Computed values

SrSn2Te3 [P-3m1]
functional: PBEsol
remark: doubtful
mean electronic dielectric constant ε_∞: 17.60
lattice thermal conductivity at 300 K, averaged over x, y and z: 1.987 W/(m·K)
phonon thermal conductivity κ_ph in the plane normal to c at 300 K: 1.933 W/(m·K)
lattice thermal conductivity in the c direction at 300 K: 2.094 W/(m·K)
mean κ_lat of the monoisotopic crystal at T = 300 K: 2.005 W/(m·K)
polarization-averaged long-wavelength refractive index: 4.195

LaZn2AlGe [#44]
functional: HSE06
remark: doubtful: it includes the strain energy of another functional's geometry
heat of formation: -0.52 eV per atom

Nb2Si [I4/mcm]
functional: r2SCAN
intrinsic resistivity at 300 K: 44.4 μΩ-cm

Lu4SnC2Bi [#187]
functional: AM05
volume per atom: 20.2 Å3/atom